Simulation summary

At the r²SCAN+rVV10 level, tetragonal Cu2WSe4 (I-42m) shows a volume of 23.5 Å³ per atom.
According to r2SCAN, FeAl2Si (P42/mnm) has an energy of formation of -0.15 eV per atom.
According to the bands' velocities (r²SCAN, with PBEsol's spin-orbit correction), trigonal Pt3TeSe2 (P-3m1) (spin-orbit: if heavy) has a plasma energy in r2SCAN, with any correction for spin-orbit coupling of 4.77 eV.
At the r2SCAN level, a (001)-oriented surface of orthorhombic LuTiTaO6 (Pna2_1) shows a surface energy of 1.38 J/m².
According to at 0 K, r²SCAN, tetragonal LaY2Si6N11 (P4bm) has a largest clamped Pockels coefficient r of 2.03 pm/V, a largest clamped n³r of 22.4 pm/V and a clamped n³r over the permittivity along the field in the best direction of 2.05 pm/V.
According to Boltzmann equation in the hybrid HSE06, orthorhombic CrF2 (Pbcn) has a share of the lattice thermal conductivity that is tunnelling between modes at 300 K by the Boltzmann equation in HSE06 of 8.04 % and a mean width of the phonons, as a share of their frequency, in HSE06 at 300 K of 3.2 %.
According to r²SCAN+rVV10, orthorhombic VO(OH) (Cmc2_1) (temperature: 300) has a share of the heat-carrying phonons' scattering that is by four-phonon collisions at 300 K by the Boltzmann equation in r2SCAN of 7.3 % and a free path beyond which half of the heat is carried at 300 K by the Boltzmann equation in r2SCAN of 40.2 nm.
According to r2SCAN, the (107) surface of WMo2Tc3Al (P4/mmm) has a surface energy of 2.91 J/m².